Simulation summary

According to r2SCAN ΔSCF on r2SCAN+rVV10 geometries, a C atom (in C3H9HfO3; bonded to 3 H and O; one of 3 alike) of the adsorbed product of the step O-H* + Hf(OMe)4 → O-Hf(OMe)3* + MeOH on α-cristobalite SiO2(101) slab with single (Q3) silanols at a coverage of 4.9 nm⁻² (coverage 0.61 per nm²) (remark: its lab check passed, but had no case like this; the product may have lower forms) has an E_B(C 1s) (adsorbate-free surface E_vac = 0, calibrated to one experimental line) of 292.01 eV.
According to PBEsol ΔSCF on r2SCAN+rVV10 geometries, a C atom (in C2H6N; bonded to 3 H and N; one of 2 alike) of reacted Ta(NMe2)5 (split into C8H24N4Ta (on Ru) and C2H6N (on Ru)) on adsorbate-free Ru(0001) (coverage 0.99 per nm²) (remark: its lab check passed, but had no case like this; other products may be lower) has a C 1s BE (vs. E_F, one-point calibration to experiment) of 285.29 eV.
According to r2SCAN ΔSCF on r2SCAN+rVV10 geometries, a C atom (in C3H7AlO; bonded to H, O and 2 C) of the adsorbed product of the step O-H* + O-AlMe(OiPr)* → (O)2Al(OiPr)* + CH4 (earlier: AlMe2(OiPr) monomer binds at O-H and loses Me as CH4) on hydroxylated α-Al2O3(0001) termination with 15.3 μ-OH/nm² (coverage 0.73 per nm²) (remark: its lab check passed, but had no case like this; the product may have lower forms) has an E_B(C 1s) (adsorbate-free surface E_vac = 0, calibrated to one experimental line) of 290.74 eV.
According to RPBE ΔSCF on r2SCAN+rVV10 geometries, a C atom (bonded to H, 2 C and Pt, and to Ir of the surface) of intact adsorbed Pt(MeCp)Me3 on (111) surface of iridium with 25% of its fcc hollows occupied by oxygen in a 2×2 superstructure (coverage 0.98 per nm²) (remark: its lab check passed, but had no case like this) has a C 1s BE (vs. E_F, one-point calibration to experiment) of 284.45 eV.
According to PBEsol ΔSCF on r2SCAN+rVV10 geometries, a C atom (in C6H19AlN3; bonded to 3 H and N; C-N 1.45 Å; one of 4 alike) of reacted Al(NMe2)3 (turned into C6H19AlN3 (with H from the slab, on Si)) on Si(100)-(2×1) with two H atoms per dimer, one at each end (coverage 0.85 per nm²) (remark: its lab check passed, but had no case like this; other products may be lower) has an E_B(C 1s) (adsorbate-free surface E_vac = 0, calibrated to one experimental line) of 290.15 eV.
According to r2SCAN ΔSCF on r2SCAN+rVV10 geometries, a C atom (in CH3; bonded to 3 H, and to 3 Mo of the surface) of reacted HfCp2Me2 (split into C11H13Hf (on O) and CH3 (on Mo)) on Mo(110) surface with a 1/2 ML (2×1) oxygen overlayer in threefold sites (coverage 0.89 per nm²) (remark: its lab check passed, but had no case like this; other products may be lower) has a C 1s BE (vs. E_F, one-point calibration to experiment) of 283.88 eV.
At the r2SCAN ΔSCF on r2SCAN+rVV10 geometries level, a C atom (bonded to 3 H and N; one of 2 alike) of intact adsorbed 1,3-dimethylimidazol-2-ylidene on hydroxyl-covered monoclinic HfO2(-111) with OH densities of 2.3 nm⁻² (terminal) and 2.3 nm⁻² (bridging) (coverage 0.76 per nm²) (remark: its lab check passed, but had no case like this) shows an E_B(C 1s) (adsorbate-free surface E_vac = 0, calibrated to one experimental line) of 291.47 eV.